Computed values

transition-state theory on HSE06-D3(BJ)//r2SCAN+rVV10 with a CCSD(T) cluster correction run on F-Si(100) surface (2×1, 1 F on each dimer atom), etch step (*O)2(*SiF)SiF + HF(g) → (*O)(*SiF)SiF2 + *OH (HF breaking the Si-O back bond; O inserted in two of its back bonds), A_cell = 1.18 nm² (remark: r2SCAN+rVV10 missed its lab check on barriers) finished: log₁₀ of the barrier-crossing rate (s⁻¹ per free site) from the gas phase at 25 °C and 1 Torr = -10.3, log₁₀ of the barrier-crossing rate (s⁻¹ per free site) from the gas phase at 250 °C and 1 Torr = -4.8, log₁₀ of the barrier-crossing rate (s⁻¹ per free site) from the gas phase at 600 °C and 1 Torr = -1.8, log10 of the rate constant in s⁻¹ for passage from the adsorbed state through the TS at 25 °C = -4.0, log10 of the rate constant in s⁻¹ for passage from the adsorbed state through the TS at 250 °C = 2.9